DFT results

## TlYS2 in R-3m, rhombohedral
RPBE results
effective mass of electrons: 1.06 m₀

## paramelaconite (Cu4O3)
r²SCAN results
calculated E_g: 0.00 eV
expt.: Cu4O3 (paramelaconite, I41/amd): optical gap = 1.75 eV (298 K, approximate, sputtered film, direct allowed transition assumed, Tauc plot)